Calculated properties

crystal, space group, method, remark, result
Mg(BF4)F, C2/c, the RPA on the volume (on r2SCAN's orbitals), -, equilibrium volume V_0 within the random phase approximation (RPA) 11.24 Å^3/atom
PdBi, "P6₃/mmc, hexagonal", DFT (r2SCAN), -, ΔE_f -0.3 eV per atom
ε1-Cu₃Ge(001), -, DFT (r2SCAN), -, surface energy σ 1.0 J/m^2
Ti₄Sn, "P2₁/m, monoclinic", DFT (r2SCAN), -, mass per unit volume 5.69 g/cm3; formation energy with respect to competing phases 4 meV/atom; cohesive energy E_c 4.67 eV per atom; DOS at the Fermi level 0.69 per eV per atom
Tb₃ThC₂, "R-3m, rhombohedral", optB86b-vdW, 4f moments left out, magnetization M 0.0 Bohr magnetons per atom
Cu2OF2, Fddd, r2SCAN+U, -, calculated E_g 2.4 eV
HfMnAl, "Cmcm, orthorhombic", DFT (r2SCAN), -, ΔE_f -0.4 eV per atom
SrAlSiH, "P3m1, trigonal", DFT (r2SCAN), -, magnetization M 0.0 Bohr magnetons per atom